Computed values

When a Cl atom (bonded to Ge of the surface) of reacted Si2Cl6 (split into Cl5Si2 (on Ge) and Cl (on Ge)) on p(2×2) asymmetric-dimer reconstruction of clean Ge(100) (coverage 0.78 per nm²) is calculated with HSE06 ΔSCF on r²SCAN+rVV10 geometries (remark: not checked against measurements; other products may be lower), the Cl 2p3/2 XPS chemical shift referenced to the Cl atom bonded to Si in the free Si2Cl6 molecule is -3.41 eV.